formula & space group & case & method & remark & result \\
\hline
amorphous In-Zn mixed oxide with a molar In-to-Zn ratio of 1:5 & - & Zn atom (with a share of the trapped electrons; neighbours O at 2.01, 2.08 and 2.15 Å; nearest metal In at 2.61 Å; 5.16 Å from the defect) at interstitial H (charge -1; as a hydroxyl; nearest metals Zn at 2.3 Å, Zn at 2.5 Å, Zn at 2.5 Å, Zn at 2.5 Å and In at 2.8 Å) & r2SCAN ΔSCF & not checked against measurements; a learned potential made the glass; it may ionize in a larger cell; metals trap two of the electrons, and in HSE06 such forms are almost never as stable as charge +1; includes a lasting rearrangement of the glass; without the cell's charged background, about 0.2 eV higher per unit of positive charge & XPS chemical shift ΔEb of the Zn 2p level relative to its mean in the defect-free film 0.16 eV \\
monoclinic gallium oxide & - & Zn_Ga–C_O pair, charge +3, on the O site with 3 Ga at 1.84 to 1.94 Å and the Ga site with 4 O at 1.84 to 1.87 Å, atom: Zn with 3 O at 1.89 to 2.33 Å and 2 Ga at 2.44 to 2.58 Å, part of the defect & PBEsol ΔSCF on r2SCAN geometries & such values missed their lab check, which had only other elements & Zn 2p core-level binding energy shift relative to substitutional Zn on the Ga site in charge state -1 2.55 eV \\
amorphous Ga-Zn mixed oxide with a molar Ga-to-Zn ratio of 1:1 & - & Zn atom (neighbours O at 1.95, 2.00 and 2.00 Å; H at 1.73 Å; nearest metal Ga at 2.93 Å; 1.73 Å from the defect) at an O vacancy holding one H (charge +1; as H on metal; the missing O was bonded to 1 Ga and 3 Zn; nearest metals Zn at 1.7 Å, Zn at 2.0 Å, Ga at 2.1 Å, Zn at 2.9 Å and Ga at 3.4 Å) & r2SCAN ΔSCF & not checked against measurements; a learned potential made the glass; without the cell's charged background, about 0.2 eV higher per unit of positive charge & XPS chemical shift ΔEb of the Zn 2p level relative to its mean in the defect-free film 0.36 eV \\
a-InGaZnO4 (low density, 5.53 g/cc) & - & Zn atom (neighbours O at 1.89, 2.00 and 2.00 Å; H at 1.66 Å; nearest metal Zn at 2.79 Å; 1.66 Å from the defect) at two interstitial H from a split H2 (charge 0; as one H on metal and a hydroxyl; the metals nearest to either H are Zn at 1.7 Å, Zn at 1.7 Å, Zn at 2.3 Å, Ga at 2.4 Å and Ga at 2.6 Å) & HSE06 ΔSCF on r2SCAN geometries & not checked against measurements; a learned potential made the glass & XPS chemical shift ΔEb of the Zn 2p level relative to its mean in the defect-free film -0.09 eV \\
Al2O3 on InGaZnO4 (both amorphous) & - & Zn atom (bonded to 3 O at 1.83 to 2.08 Å and 1 N at 2.02 Å; bonded to the added N; 0.2 Å into the amorphous InGaZnO4 from the interface) at N on O's site with added H (charge 0; 0.7 Å into the amorphous InGaZnO4 from the interface) in a stack & PBEsol ΔSCF on HSE06 geometries & atoms' shifts narrowly missed their lab check; one small model of the interface; includes a wider rearrangement of the stack & Zn 2p binding energy shift with respect to the same atom without the defect 0.45 eV; ΔEB^initial(Zn 2p) vs. the same atom without the defect 0.63 eV; core-hole screening contribution to the Zn 2p shift with respect to the same atom in the absence of the defect -0.18 eV \\
amorphous In-Zn mixed oxide with a molar In-to-Zn ratio of 1:3 & - & Zn atom (with a share of the trapped electrons; neighbours O at 1.93 and 1.97 Å; nearest metal Zn at 2.37 Å; 1.53 Å from the defect) at an O vacancy with one H 3.2 Å away (charge -1; as H on metal; the missing O was bonded to 4 Zn; the metals nearest to the vacant site are Zn at 1.5 Å, Zn at 1.6 Å, Zn at 2.0 Å, Zn at 2.7 Å and Zn at 3.2 Å) & HSE06 ΔSCF on r2SCAN geometries & not checked against measurements; a learned potential made the glass; it may ionize in a larger cell; metals trap two of the electrons, and in HSE06 such forms are almost never as stable as charge +1; without the cell's charged background, about 0.2 eV higher per unit of positive charge & XPS chemical shift ΔEb of the Zn 2p level relative to its mean in the defect-free film 0.17 eV \\
Al2O3 on InGaZn4O7 (both amorphous) & - & Zn atom (bonded to 3 O at 1.86 to 1.93 Å; 2.6 Å from the defect's centre; 1.1 Å into the amorphous InGaZn4O7 from the interface) at an O vacancy (charge +2; 2.2 Å into the amorphous InGaZn4O7 from the interface) in a stack & PBEsol ΔSCF on HSE06 geometries & atoms' shifts narrowly missed their lab check; one small model of the interface & zinc 2p binding energy minus its average over the interior of the amorphous InGaZn4O7 lacking the defect 1.47 eV; initial-state component of the Zn 2p binding-energy shift, referenced to the average peak position inside the pristine a-InGaZn4O7 1.51 eV; final-state term in ΔEB(Zn 2p), taking the interior mean of the defect-free amorphous InGaZn4O7 as zero -0.04 eV \\
amorphous phase of In-Ga-Zn-O with 1:1:4 cation stoichiometry & - & Zn atom (neighbours O at 1.94, 1.98 and 2.14 Å; H at 1.62 Å; nearest metal Zn at 2.93 Å; 1.62 Å from the defect) at an O vacancy holding one H (charge -1; as H on metal; the missing O was bonded to 1 Ga and 2 Zn; nearest metals Ga at 1.6 Å, Zn at 1.7 Å, Zn at 2.3 Å, Zn at 3.1 Å and Zn at 3.2 Å) & HSE06 ΔSCF on r2SCAN geometries & not checked against measurements; a learned potential made the glass; metals trap two of the electrons, and in HSE06 such forms are almost never as stable as charge +1; without the cell's charged background, about 0.2 eV higher per unit of positive charge & XPS chemical shift ΔEb of the Zn 2p level relative to its mean in the defect-free film 0.17 eV \\
amorphous In-Ga-Zn oxide (In:Ga:Zn = 1:3:2) & - & Zn atom (with a share of the trapped electrons; neighbours O at 1.93, 1.98 and 2.05 Å; nearest metal In at 2.56 Å; 2.19 Å from the defect) at an O vacancy holding one H (charge -1; as H on metal; the missing O was bonded to 2 In, 1 Ga and 1 Zn; nearest metals Ga at 2.1 Å, In at 2.2 Å, Zn at 2.2 Å, In at 2.4 Å and Zn at 3.2 Å) & r2SCAN ΔSCF & not checked against measurements; a learned potential made the glass; it may ionize in a larger cell; metals trap two of the electrons, and in HSE06 such forms are almost never as stable as charge +1; without the cell's charged background, about 0.2 eV higher per unit of positive charge & XPS chemical shift ΔEb of the Zn 2p level relative to its mean in the defect-free film -0.61 eV \\
amorphous phase of In-Ga-Zn-O with 1:3:6 cation stoichiometry & - & Zn atom (with a share of the trapped electrons; neighbours O at 1.97, 2.03 and 2.12 Å; nearest metal Zn at 2.53 Å; 1.76 Å from the defect) at an O vacancy holding one H (charge -1; as H on metal; the missing O was bonded to 1 In, 1 Ga and 2 Zn; nearest metals Zn at 1.6 Å, Zn at 1.8 Å, Ga at 2.2 Å, In at 2.3 Å and Zn at 2.6 Å) & HSE06 ΔSCF on r2SCAN geometries & not checked against measurements; a learned potential made the glass; it may ionize in a larger cell; metals trap two of the electrons, and in HSE06 such forms are almost never as stable as charge +1; without the cell's charged background, about 0.2 eV higher per unit of positive charge & XPS chemical shift ΔEb of the Zn 2p level relative to its mean in the defect-free film -0.39 eV \\
amorphous phase of In-Ga-Zn-O with 3:1:1 cation stoichiometry & - & random atom, defects: none & r2SCAN ΔSCF & not checked against measurements; a learned potential made the glass & Zn 2p core-level binding energy shift relative to the Zn average in the defect-free film (minimum over 16 sites) -0.31 eV; Zn 2p core-level binding energy shift relative to the Zn average in the defect-free film (maximum over 16 sites) 0.85 eV; dispersion (1 s.d.) of zinc 2p core-level shifts among 16 sites 0.32 eV; average Zn 2p binding energy shift of the 9 Zn atoms coordinated by 4 O, with respect to the Zn average in the defect-free film 0.02 eV; average Zn 2p binding energy shift of the 5 Zn atoms coordinated by 5 O, with respect to the Zn average in the defect-free film -0.01 eV \\
zinc-blende ZnSe & F-43m & vacancy of Se next to a vacancy of Se, charge +2, atom: Zn with 3 Se at 2.36 to 2.38 Å, 3.1 Å from the defect & r2SCAN ΔSCF & such values missed their lab check, which had only other elements & Zn 2p core-level binding energy shift from the defect-free crystal 1.20 eV; initial-state Zn 2p binding-energy shift with respect to the pristine crystal 1.16 eV; screening contribution to the Zn 2p binding-energy shift with respect to the pristine crystal 0.04 eV \\